r2SCAN gives neutral v(Co) in Ti5Co3 (space group No. 193) (32-atom supercell) a mean outward displacement of first-shell atoms from the defect site of 0.000 Å and a maximum host-atom displacement of 0.325 Å.

r2SCAN gives neutral v(Bi) (site 3 of 3) in LaBi3Fe4O12 (space group No. 6) (40-atom supercell) a mean outward displacement of first-shell atoms from the defect site of 0.212 Å and a maximum host-atom displacement of 0.332 Å.

r2SCAN gives neutral Ge(Al) in Co2AlGe (space group No. 225) (32-atom supercell) a mean outward displacement of first-shell atoms from the defect site of -0.035 Å and a maximum host-atom displacement of 0.046 Å.

r2SCAN predicts that neutral Zn(Cd) (next to 4 S) in Cd3Zn3S5Se (space group No. 1) (24-atom supercell) has a mean outward displacement of first-shell atoms from the defect site of -0.147 Å and a maximum host-atom displacement of 0.171 Å.

r2SCAN gives neutral v(Cu) (site 1 of 2) in Cu3GeTe4 (space group No. 121) (32-atom supercell) a mean outward displacement of first-shell atoms from the defect site of -0.096 Å and a maximum host-atom displacement of 0.100 Å.

r2SCAN predicts that neutral v(Ga) (site 2 of 5) in InGa5N5Sb (space group No. 156) (36-atom supercell) has a mean outward displacement of first-shell atoms from the defect site of -0.001 Å and a maximum host-atom displacement of 0.075 Å.

r2SCAN predicts that neutral v(Au) in Ba2AuZn3 (space group No. 69) (36-atom supercell) has a mean outward displacement of first-shell atoms from the defect site of 0.193 Å and a maximum host-atom displacement of 0.202 Å.

r2SCAN predicts that a neutral Ge vacancy (next to 2 Ge, 1 Si and 1 Sn) in Sn4Ge3Si9 (space group Pm) (32-atom cell) has a mean outward displacement of first-shell atoms from the defect site of -0.471 Å and a maximum host-atom displacement of 1.948 Å.

r2SCAN gives neutral v(In) (site 2 of 2) in Au12CuIn3 (space group No. 38) (32-atom supercell) a mean outward displacement of first-shell atoms from the defect site of -0.061 Å and a maximum host-atom displacement of 0.119 Å.

r2SCAN+D3(BJ) gives neutral v(Hf) in HfTaSe (space group No. 129) (24-atom supercell) a mean outward displacement of first-shell atoms from the defect site of -0.099 Å and a maximum host-atom displacement of 0.136 Å.

PBEsol predicts that neutral Fe(Pd) in Fe6PtPd (space group No. 123) (32-atom supercell) has a mean outward displacement of first-shell atoms from the defect site of -0.038 Å and a maximum host-atom displacement of 0.043 Å.

r2SCAN gives a neutral Sb-on-Ge antisite in Sr5Ge2Sb (space group Fmmm) (32-atom cell) a mean outward displacement of first-shell atoms from the defect site of 0.088 Å and a maximum host-atom displacement of 0.132 Å.